DFT results

Crystal & System & Method & Remark & Isotropic ²⁷Al hyperfine coupling a [MHz] & Axial ²⁷Al hyperfine coupling b (A∥ = a + 2b) [MHz] \\
\hline
AlN & complex of a hafnium substitutional on aluminum and an aluminum monovacancy, charge -1, spin 1/2, about C1 symmetry, nucleus: Al with 4 N at 1.87 to 1.90 Å, 1.87 Å from the atom with the most spin & PBEsol on HSE06 geometries & the isotropic part lacks core polarization & -22.0 & 0.77 \\
corundum (Al₂O₃) & complex of a nitrogen substitutional on oxygen and an yttrium substitutional on aluminum, charge 0, spin 1/2, about C1 symmetry, nucleus: Al with 5 O at 1.86 to 2.01 Å and 1 N at 1.99 Å, 1.99 Å from the atom with the most spin & r2SCAN on HSE06 geometries & the isotropic part lacks core polarization & -15.5 & 1.42 \\